Q: What does WC give for Ge5Sn in R32 (remark: doubtful: it includes the strain energy of another functional's geometry)?
A: The E_f is 0.26 eV/atom.

Q: What does PET-MAD-S 1.6 (machine-learned potential) give for MoTa3 in P2/m?
A: The E_f is -0.07 eV/atom.

Q: What does WC give for SnHf2SiO8 in Pm?
A: The E_f is -2.95 eV/atom.

Task: estimate the RPBE result for Ti2MgSrO6 in Fm-3m.
Answer: E_f -2.63 eV/atom

Q: What does GGA-PBEsol give for CuNiCo in P3m1 (remark: doubtful: it includes the strain energy of another functional's geometry)?
A: The E_f is 0.07 eV/atom.

Task: estimate the optB86b-vdW result for NbScSe4 in P-6m2 (remark: doubtful: it includes the strain energy of another functional's geometry).
Answer: E_f -0.94 eV/atom

Task: estimate the SevenNet-0 (machine-learned potential) result for SrSbBr in Fmmm.
Answer: E_f -1.28 eV/atom

Q: What does DFT-LDA give for ZnMgO2 in C2/m (remark: doubtful: it includes the strain energy of another functional's geometry)?
A: The E_f is -2.30 eV/atom.

Task: estimate the GGA-PBE result for a sheet of In4SSe5 (remark: doubtful: it includes the strain energy of another functional's geometry).
Answer: E_f -0.48 eV/atom

Task: estimate the DFT-LDA result for SnLa2PbO6 in R3.
Answer: E_f -2.72 eV/atom

Q: What does r²SCAN give for Al3As2Sb in Imm2 (remark: doubtful: it includes the strain energy of another functional's geometry)?
A: The E_f is -0.48 eV/atom.

Q: What does rev-vdW-DF2 give for Ge7Si5 in Cm (remark: doubtful: it includes the strain energy of another functional's geometry)?
A: The E_f is 0.03 eV/atom.

Q: What does MACE-MPA-0 (machine-learned potential) give for Mn2CuAuSb2 in Cm?
A: The E_f is 0.03 eV/atom.

Task: estimate the revTPSS result for Sn2Au3Pd3 in R-3m (remark: doubtful: it includes the strain energy of another functional's geometry).
Answer: E_f -0.30 eV/atom

Task: estimate the DFT-LDA result for BiTlOSe in C2/m (remark: doubtful: it includes the strain energy of another functional's geometry).
Answer: E_f -0.65 eV/atom

Task: estimate the MACE-MPA-0 (machine-learned potential) result for AuSn2Sb2 in Aea2.
Answer: E_f -0.01 eV/atom